Simulation summary

Calculations on H2O + Al(OH)2(OAlF(OH)(H2O))(H2O) = AlF(OH)2(H2O) + Al(OH)3(H2O) (aqueous, left to right) (undissociated solutes at 1 mol L⁻¹ in pure water, no explicit solvent molecules) with ωB97M-V/C-PCM//B3LYP-D4 (remark: checked against only a few measurements) yield a free-energy change ΔG from reactants to products at 25 °C of 47.3 kJ mol⁻¹. With r2SCAN-D4/SMD//B3LYP-D4, we obtain for the formation of HF and Si(OH)3(OSiH3) from H2O and SiF(OH)2(OSiH3) in aqueous solution (undissociated solutes at 1 mol L⁻¹ in pure water, no explicit solvent molecules) (remark: checked against only a few measurements; the continuum hydrates HF too weakly) a free-energy change ΔG from reactants to products at 25 °C of 34.9 kJ mol⁻¹.